DFT results

| formula | space group | case | lab value | theory | result |
|---|---|---|---|---|---|
| CoNiSi4 | R-3m | -2% biaxial strain in the (10-10) plane | - | CHGNet 0.3.0 (machine-learned potential) | energy relative to the unstrained structure 2.371 meV/atom; mean in-plane stress σ∥ (positive = tensile) -2.045 GPa |
| titanium vanadium aluminum carbide Ti₃V₃Al₂C₄ | P3m1 | with the lattice vectors of Ti₃Ta₃Al₂C₄ | - | GGA-PBEsol | density of states N(E) averaged over approximately EF ± 0.4 eV 0.530 states/eV per atom |
| cuprite-type Ag₂O | - | ε_biax = -0.8% in the (001) plane | - | PET-OMAD-S+D3(BJ) (machine-learned potential) | energy relative to the unstrained structure -0.213 meV/atom; mean in-plane stress σ∥ (positive = tensile) 0.228 GPa |
| barium strontium ruthenium oxide BaSrRu₂O₆ | Imm2 | ε_biax = -1.6% in the (001) plane | - | MACE-MPA-0 (machine-learned potential) | V/N 12.8 Å3/atom |
| ruthenium iridium silicide RuIrSi₄ | P4/mmm | - | - | GGA-PBEsol | density of states N(E) averaged over approximately EF ± 0.2 eV 0.547 states/eV per atom |
| SnPbS2 | R-3m | - | SnPbS2 (teallite, Pnma): density = 6.5 g/cm³ (298 K, X-ray cell volume) | GGA-PBEsol | theoretical density 6.574 g cm⁻³; average nearest-neighbor distance ⟨dNN⟩ 2.892 Å |
| La3Y3TaNbSe14 | P1 | - | - | MACE-MPA-0 (machine-learned potential) | bulk modulus 38 GPa |
| GaSi2 | P-3m1 | - | - | WC | avg. Fermi velocity vF 12.49 10⁵ m/s |